DFT results

ZrTi in #187, 3 + 3 superlattice; GGA-PBEsol; DOS within ~0.4 eV of E<sub>F</sub> 1.211 states/eV per atom; direction-averaged Drude plasma frequency 3.136 eV; ω<sub>p</sub> (basal plane) 3.455 eV; c-axis unscreened plasma energy 2.374 eV; direction-averaged resistivity scaling figure of merit (ρ<sub>0λ</sub>) 17.28 10⁻¹⁶ Ω m²; resistivity–mean free path product in the basal plane 14.91 10⁻¹⁶ Ω m²